Computed values

When Zr3In2S6 (C2/m) (-1.5% biaxial strain in the (010) plane) is calculated with PBEsol, the theoretical band gap is 0.0 eV.
When LuLa2Mg3N3O3 (#12) is calculated with HSE06, the theoretical band gap is 1.9 eV.
When HfGa2-type Al2Ti (P = 15 GPa) is calculated with vdW-DF-cx, the theoretical band gap is 0.0 eV.
When Fe3HoB2 (#191) is calculated with HISS, the theoretical band gap is 0.0 eV.
When ZrHfSeO5 (#6) (uniaxially strained by -1.5% along [010], zero transverse strain) is calculated with HSE06+D3, the theoretical band gap is 1.8 eV.
When rock salt RbF (uniaxially strained by +1% along [110]) is calculated with HSEsol, the theoretical band gap is 7.6 eV. Experiment gives unstrained RbF (cubic NaCl, Fm-3m) a band gap of 10.0 eV.
When ZnSe (shear strain of +3.6% between the [110] and [001] directions) is calculated with r2SCAN, the theoretical band gap is 1.8 eV. As measured, unstrained ZnSe (F-43m) has a band gap of 2.7 eV (bulk).
When Bi2CuLu (#129) (lattice fixed to that of LuCuSb2) is calculated with r2SCAN, the theoretical band gap is 0.0 eV.
We ran HSE06 on ε-Co3N and found that its theoretical band gap is 0.0 eV.
We ran r²SCAN+D3(BJ) on C12H4N4S3 (#33) (P = 3 GPa) and found that its theoretical band gap is 1.2 eV.
When Hf2ZrSe4Te2 (Cm) (at 8 GPa) is calculated with HSE06+D3(BJ), the theoretical band gap is 0.0 eV.
We ran r2SCAN on Cu8AuPd5 (#38) and found that its theoretical band gap is 0.0 eV.
We ran PBEsol+DMFT on NiV3S6 (#148) and found that its theoretical band gap is 0.0 eV.
When Ba2CrNbO6 (Fm-3m) (-0.8% uniaxial strain along [111]) is calculated with HSE06 (remark: not the ground state), the theoretical band gap is 3.2 eV.
When Co2Fe3Mn2 (#8) (shear strain of +5.4% between the [010] and [001] directions) is calculated with HSE12, the theoretical band gap is 0.0 eV.
When CdS (#160) (P = 1.5 GPa) is calculated with r²SCANh, the theoretical band gap is 2.2 eV. When CdS (greenockite, P63mc) at ambient pressure is measured, the band gap is 2.4 eV.
We ran LDA on RuS2 (#58) and found that its theoretical band gap is 0.8 eV. As measured, RuS2 (Pa-3) has a band gap of 1.4 eV.
When Nb3TeSe5 (#8) is calculated with LDA, the theoretical band gap is 0.0 eV.
When Sr3Mo2Se7 (I4/mmm) is calculated with LDA, the theoretical band gap is 0.0 eV.
When NiGe (P213) (-1% uniaxial strain along [111]) is calculated with r2SCAN, the theoretical band gap is 0.0 eV.
When Sn2IrRhBa (#119) (under biaxial strain of -1.2% in the (100) plane) is calculated with HSE06, the theoretical band gap is 0.0 eV.
We ran HISS on UNi2P2 (I4/mmm) (+2.25% uniaxial strain along [110]) and found that its theoretical band gap is 0.0 eV.
When Rb4Te3Se (Pm) is calculated with PBEsol, the theoretical band gap is 0.8 eV.
We ran HSE06 on Sr4Sn3Si (Pmm2) (+3% uniaxial strain along [001]) and found that its theoretical band gap is 0.0 eV.